r2SCAN+U gives YCr₂O₆ (space group P3̄1m) a states at the Fermi level per eV per atom of its element (Y 4d) of 0.055, a states at the Fermi level per eV per atom of its element (Cr 3d) of 0.61 and a states at the Fermi level per eV per atom of its element (O 2p) of 0.20.